formula & space group & system & theory & result & measured \\
\hline
InGa2AlO6 & C2/c & - & HSE06 hybrid DFT & E$_f$ -2.14 eV atom⁻¹ & - \\
Li$_2$O & Fm$\bar{3}$m & non-spin-polarized & r2SCAN meta-GGA & E$_f$ -1.98 eV atom⁻¹ & Li2O (Fm-3m): formation enthalpy -141.7 kcal/mol, or -2.048 eV/atom \\
Ti$_2$PbO$_5$ & Pmmn & - & r2SCAN meta-GGA & G-modulus 37 GPa; Young's modulus E 90 GPa & - \\
V$_4$CrFe$_3$O$_{16}$ & P2/m & - & r²SCAN+U & incompressibility 103 GPa & - \\
Sc2GeS & R-3m & - & r²SCAN+rVV10 & E$_f$ -1.55 eV atom⁻¹ & - \\
Sr$_{10}$O$_{25}$P$_6$ & P3 & neutral vacant oxygen site (Va$_\text{O}$) & r2SCAN meta-GGA & change in net magnetic moment per vacancy 0.00 μB & - \\
Pd$_2$Fe & P$\bar{3}$m1 & - & r2SCAN meta-GGA & incompressibility 176 GPa & - \\
LiTi7N8 & Pmmm & - & r2SCAN meta-GGA & volume 9.4 Å³ per atom & - \\